DFT results

At the PBEsol on r2SCAN geometries level, Mn diffusion via vacancies in cubic RuTi (No. 221) (occupying the Ru lattice site, associated with a missing Ru atom) (remark: not checked against measurements) shows a solute–vacancy binding energy (positive = attractive) of -0.03 eV.
At the PBEsol on r2SCAN geometries level, Be diffusion via vacancies in cubic TaC (No. 225) (occupying the Ta lattice site, associated with a missing Ta atom) (remark: not checked against measurements; the lowest pair isn't fully relaxed) shows a solute–vacancy binding energy (positive = attractive) of -0.08 eV.
At the PBEsol on r2SCAN geometries level, Zr diffusion via vacancies in cubic Ni3Si (No. 221) (occupying the Ni lattice site, associated with a missing Ni atom) (remark: not checked against measurements) shows a solute–vacancy binding energy (positive = attractive) of 0.70 eV.
At the PBEsol on r2SCAN geometries level, Ga diffusion via vacancies in cubic PtAl2 (No. 225) (occupying the Al lattice site, associated with a missing Al atom) (remark: not checked against measurements) shows a solute–vacancy binding energy (positive = attractive) of 0.07 eV.